| Compound | System | Functional | Remark | Electron affinity (EA) on the face with positive polarisation charge [eV] | EA (negative polar face) [eV] |
|---|---|---|---|---|---|
| freestanding (101)-oriented Hf₀.₅Zr₀.₅O₂ thin film 4 cation layers thick, cut from the ferroelectric orthorhombic Pca2_1 phase | P ∥ c, alt. Hf/Zr planes, 1×2 cell, 1 O²⁻ per 74 Å² relocated from (−) face to (+) face | one-shot HSE06 on r²SCAN+rVV10 orbitals and geometries | not checked against measurements; it may have no barrier to the lower form; only metastable; the k-mesh can miss a band edge | 2.39 | 2.37 |